First-principles data

PBEsol+SOC gives Ti3MnFe2 in P4/mmm a largest magnitude of the atomic orbital moment μ_L of 0.011 Bohr magnetons. PBEsol+SOC predicts that PrNi₅ in P6/mmm, hexagonal ((0001) in-plane biaxial strain of +0.8%) has a largest magnitude of the atomic orbital moment μ_L of 1.194 Bohr magnetons.